Computed values

TeO3, Cl substituting for O in a sheet, 1 in 24 by r²SCAN (remark: doubtful) => work function Φ 6.4 eV
Cd3 K2 P4 Sn1 (Cm) by r²SCAN => formation energy from the elements -0.4 eV/atom
ordered ZrSe₁.₅Te₀.₅ (C2/m), neutral missing Se atom (v_{Se}) (site 3 of 3), 36-atom supercell by HSE06+D3(BJ) => theoretical largest spacing between adjacent energy levels near the Fermi level 0.659 eV, theoretical E_gap (HOMO-LUMO) 0.000 eV
In1 Sb2 Zn2(10-11) slab (P-3m1), 13.4 Å slab by r²SCAN => work function Φ 4.4 eV
CaPdCuGa2 (I-4m2) by r2SCAN-L (remark: doubtful: it includes the strain energy of another functional's geometry) => formation energy from the elements -0.5 eV/atom
Mn3 O8 Te1 (P2) by r²SCAN => lattice parameter a 4.503 angstrom, b 5.508 angstrom, lattice parameter c 4.942 angstrom
In1 La7 (Fm-3m), Pb dopant on an In site (Pb_{In}), site fraction 1/4 by BEEF-vdW => substitution energy E_sub -0.1 eV
Pd1 Te2 Zr6(10-10) slab (P-62m), 6.7 Å slab by HISS => density of states N(E) averaged over approximately EF ± 0.2 eV 1.250 states/eV per atom
Ir5CoAl4, (110) film, about 8 Å thick by HSE (remark: doubtful: the cells may be in different spin or electronic states, so their differences needn't come from the stated change) => spin polarization near EF 16.78 %
Mn1 Pt2 Se6, neutral missing Se atom (v_{Se}) (next to 1 Mn and 2 Pt) in a sheet, 27-atom supercell by r²SCAN => E_vac − E_CBM 5.4 eV
Ag3 F2 S1(010) slab (Immm), 4.9 Å slab by MS-B86bl (remark: doubtful: it includes the strain energy of another functional's geometry) => surface energy 0.2 J m-2
Ga1 Sc1(100) slab (Cmcm), 11.9 Å slab by r2SCAN+SOC => theoretical VBM–CBM gap 0.0 eV